Computed values

r²SCAN predicts that orthorhombic La$_{2}$AuZn$_{3}$ in Fmmm has a spectral width of the indefinite-permittivity range of 0.00 eV and an average interband ε₂ between 800 and 2500 nm of 42.

r2SCAN+rVV10 gives monoclinic PtAuTe$_{4}$ in C2/m a spectral width of the indefinite-permittivity range of 0.00 eV and an average interband ε₂ between 800 and 2500 nm of 62.

r²SCAN gives tetragonal La$_{2}$NiCu$_{3}$Sb$_{4}$ in P$\bar{4}$m2 a spectral width of the indefinite-permittivity range of 0.00 eV and an average interband ε₂ between 800 and 2500 nm of 27.

r²SCAN gives tetragonal Mg$_{4}$Pd$_{5}$In in P4/mmm a spectral width of the indefinite-permittivity range of 0.00 eV and an average interband ε₂ between 800 and 2500 nm of 15.